{"formula": "(0001) face of wurtzite-structure ZnO after hydroxylation, carrying 5.6 OH bridges per nm²", "case": "surface Zn atom (bonded to H and 3 O; 1.4 Å below the adsorbate-free surface's top heavy atom) beside intact adsorbed trisilylamine, coverage 0.92 per nm²", "xc": "PBEsol ΔSCF on r2SCAN+rVV10 geometries", "remark": "its lab check passed, but had no case like this; the slab has an unscreened polarization field; the slab's own field lowers the top's lines by roughly 0.2 eV against the substrate's; its calibration, in a metal, may not carry over; at best metastable, as a reacted form is lower; a bond of the surface opens", "Zn 2p3/2 binding energy (referenced to the vacuum level of the adsorbate-free surface, calibrated to one measured line) [eV]": 1024.41}